First-principles data

crystal  space group  case  functional  result
Nb2V3Al  P63/mmc  -  r2SCAN meta-GGA  unit-cell parameter a 4.910 Å; lattice parameter c 8.723 Å
hexagonal Zr₂PtPdAl₂  No. 187  neutral platinum-site vacancy (VPt), 36-atom simulation cell, with respect to the elemental phases  PET-OMAD-S (machine-learned potential)  defect formation energy 3.49 eV